First-principles data

Within r²SCAN+rVV10, a neutral Vac_{In} center (next to 1 Ga and 3 Se) in Ga₂InTeSe₂ in P1 (36-atom cell) is found to have a theoretical width of the largest electronic gap close to EF of 0.757 eV and a theoretical occupied-unoccupied gap of 0.000 eV.